HfTi2VO8 in No. 44; r2SCAN+rVV10 (remark: doubtful: it includes the strain energy of another functional's geometry); ΔEf -3.34 eV per atom
K2CaH2Cl2 in No. 123; PBE+D3(BJ); ΔEf -1.35 eV per atom
AuCu3-type ScGa3; r2SCAN meta-GGA; bulk modulus 82 GPa
CoZn3Fe8O16 in No. 115; r2SCAN meta-GGA; maximum local spin moment 4.140 Bohr magnetons
FeCo2NiB4 in No. 6; MACE-MPA-0 (machine-learned potential) (remark: without LO-TO splitting); ω_max(Γ) 671 cm-1
ordered InSbSe0.5Te2.5 in No. 6; r2SCAN+D3(BJ) (remark: doubtful: it includes the strain energy of another functional's geometry); ΔEf -0.29 eV per atom
MgSnGe2N4 in No. 8; SevenNet-0 (machine-learned potential); lowest zone-center optical phonon frequency (negative if imaginary) -95.49 cm-1
ordered Cd0.5Hg0.5S0.5Te0.5 in No. 160, -3% (0001) biaxial strain; DFT (PBE); unit-cell edge length a 4.329 Å; c-axis lattice parameter 22.36 Å; crystallographic density Dx 6.487 g/cm3; avg. NN distance rNN 2.625 Å; shortest S nearest-neighbour distance 2.537 Å; distance from S to its farthest first-shell neighbor 2.638 Å
Sb2Te3 (antimony(III) telluride) in No. 166, +3% (0001) biaxial strain, out-of-plane dimension fixed; r2SCAN+rVV10; strain-induced change in total energy 16.60 meV per atom; half-trace of the in-plane stress tensor (compression negative) 2.536 GPa
tetragonal titanium dihydride; DFT (PBEsol) (remark: without LO-TO splitting); ω_max(Γ) 1375 cm-1
ordered Sn0.625Si0.375 in No. 156; DFT (PBEsol); atomic volume 28.5 Å^3/atom
RuO2 (ruthenium(IV) oxide) in No. 136, at a pressure of 9 GPa; DFT (PBEsol) (remark: without LO-TO splitting); ω_max(Γ) 761 cm-1 [lab value: RuO2 (rutile, P42/mnm) at ambient pressure: highest zone-centre phonon 716 cm⁻¹ (single crystal, B2g, highest of Raman-active modes only, Raman scattering)]